r2SCAN meta-GGA gives Tl2Pd2O7 [Fd-3m] a formation enthalpy of -0.72 eV per atom. HSE06 hybrid DFT gives MgCdAlSi2N5 [P21] a formation enthalpy of -1.03 eV per atom. HSE06 hybrid DFT predicts that Ni5Sb4O15 [P21] has a formation enthalpy of -1.37 eV per atom. r2SCAN meta-GGA gives CdAlAsTe [Pmn21] a formation enthalpy of -0.53 eV per atom. r2SCAN+rVV10 predicts that Cu3Be2B3Te8 [Pc] has a formation enthalpy of -0.02 eV per atom. r2SCAN meta-GGA predicts that Sr2Rh4B [I4/mmm] has a formation enthalpy of -0.15 eV per atom. r2SCAN+rVV10 gives ScTiP2 [R-3m] a formation enthalpy of -1.47 eV per atom. r2SCAN+rVV10 predicts that Rh3Bi2 [C2/m] (no spin) has a formation enthalpy of 0.32 eV per atom. r2SCAN meta-GGA gives Mo4CdPbB4 [I-42m] a formation enthalpy of -0.32 eV per atom. r2SCAN+rVV10 gives K8Na2In2OS7 [P1] a formation enthalpy of -1.32 eV per atom. r2SCAN meta-GGA gives Co4Sc3GaCr4O16 [P2] a formation enthalpy of -2.42 eV per atom. r2SCAN meta-GGA gives Ni7Co2O9 [Fm-3m] a formation enthalpy of -1.14 eV per atom. r2SCAN+rVV10 gives CoSc2AsI2 [P3m1] a formation enthalpy of -1.14 eV per atom. r2SCAN meta-GGA predicts that InZr3S6 [P-31m] has a formation enthalpy of -1.60 eV per atom. r2SCAN meta-GGA gives W2C [Pbcn] a formation enthalpy of -0.01 eV per atom. Experiment gives W2C (phase not stated) a formation enthalpy of -6.3 kcal/mol (298 K, combustion calorimetry). r2SCANh gives Tl2TiO3 [Cmcm] a formation enthalpy of -2.00 eV per atom.